With PBEsol on HSE06 geometries, we obtain for Hg on Mg's site in MgO (Fm-3m) (charge -1, spin 1/2, about Oh symmetry, nucleus: Mg with 6 O at 2.08 to 2.10 Å, 5.95 Å from the atom with the most spin, mean of 12 alike) a ²⁵Mg quadrupolar coupling constant CQ of -0.75 MHz and a Voronoi spin population of the atom of 0.002 electrons.